DFT results

Calculations on vanadium at the Fe position in cubic BaFeO3 in Pm-3m (substituted fraction x = 1/7) with DFT-HSE06 yield a density of states within about 0.4 eV of the Fermi level of 0.080 states/eV per atom, a spin polarisation near the Fermi level of 97.63 %, a net spin moment of the cell of 25 μB and a largest spin moment on one atom of 3.778 μB. With DFT-r2SCAN, we obtain for the Ag8In3 (100) surface in C2/m (thickness t = 9.0 Å) a surface energy of 0.97 J/m². With mBEEF, we obtain for the WIrCo2 (110) surface in Cmcm (thickness t = 9.1 Å) a density of states within about 0.2 eV of the Fermi level of 0.635 states/eV per atom, a spin polarisation near the Fermi level of -8.90 % and a largest spin moment on one atom of 1.534 μB. With r2SCAN+D4, we obtain for the FrK2As (110) surface in Fm-3m (thickness t = 5.9 Å) a surface energy of 0.21 J/m². With TM, we obtain for the TiV5 (100) surface in Cmmm (thickness t = 8.6 Å) a work function of 4.85 eV. Calculations on Ti3Fe in Pm-3n with MACE-MPA-0 (machine-learned potential) yield a shear modulus (Hill average) of 27.57 GPa, a Young's modulus (Hill average) of 77.27 GPa, an elastic constant C11 of 171.3 GPa, an elastic constant C12 of 109.6 GPa, an elastic constant C44 of 25.59 GPa and a highest zone-centre vibration of the computed cell of 277.9 cm⁻¹. With r2SCAN+rVV10, we obtain for a sheet of MoTlOI4 in C2 (1 layer) (remark: not the ground state) a magnetic moment of 0.14 μB per atom. Calculations on La4PdZn in P4/mcc with DFT-HSE06 yield a density of states within about 0.4 eV of the Fermi level of 0.987 states/eV per atom. Calculations on RhCu3 in I4/mmm with r2SCAN+rVV10 yield a density of states within about 0.4 eV of the Fermi level of 0.789 states/eV per atom. Calculations on the 211 MAX phase Ta2AlC (10-10) surface (thickness t = 13.3 Å) with HSEsol+SOC yield a calculated band gap of 0.00 eV. As measured, bulk Ta2AlC (211 MAX phase, P63/mmc) has a band gap of 0 eV (a metal, no gap). Calculations on Y at the Sr position in Sr2CaPd4In3 in C222 (substituted fraction x = 1/6) with DFT-r2SCAN yield a density of states within about 0.4 eV of the Fermi level of 0.543 states/eV per atom. With WC, we obtain for the Sc2Pt5Zn (100) surface in Pbam (thickness t = 13.9 Å) a work function of 3.83 eV. Calculations on the LaPtPdGa2 (100) surface in P4/nmm (thickness t = 8.6 Å) with mBEEF yield a work function of 4.02 eV. With r2SCAN+rVV10, we obtain for MnFe4Ni5 in P4/m a magnetic moment of 1.87 μB per atom. Calculations on C at the B position in CaB12Sn in Fm-3m (substituted fraction x = 1/48) with DFT-PBEsol yield a substitution energy of 0.62 eV. Calculations on TiPt2Cu in P4/mmm with MACE-MPA-0 (machine-learned potential) yield a formation energy of -0.70 eV per atom. Calculations on ZnGeH6 in R-3 with HSE12s yield a density of states within about 0.4 eV of the Fermi level of 0.079 states/eV per atom. With DFT-HSE06, we obtain for Al5P3As2 in Cm a shortest distance between two atoms of 2.372 Å. With DFT-PBEsol, we obtain for the (101) surface of HfTa4Nb5 in P4/mmm (6.4 Å film) a surface energy of 2.64 J/m². With DFT-HSE06, we obtain for a neutral V-on-Mg antisite in Mg2VO3 in C2/m (48-atom cell, from the pure elements) (remark: doubtful: it includes the strain energy of another functional's geometry) a formation energy of 1.72 eV. With DFT-PBEsol, we obtain for LiCrS2 in C2/m a lattice constant a of 5.819 Å, a lattice constant b of 3.442 Å and a lattice constant c of 5.959 Å. Calculations on W at the Ta position in Ta4FeP in P4/mcc (substituted fraction x = 1/16) with DFT-r2SCAN yield a density of states within about 0.4 eV of the Fermi level of 0.722 states/eV per atom. Calculations on Cu substituting for Ru (next to 6 Ru and 8 V) in V2Ru3Zn in P4/mmm (1 in 12) with DFT-r2SCAN yield a density of states within about 0.4 eV of the Fermi level of 0.483 states/eV per atom. Calculations on K2Sr2STe2 in Immm with BEEF-vdW yield a hole mass (harmonic mean over directions) of 0.514 m_e.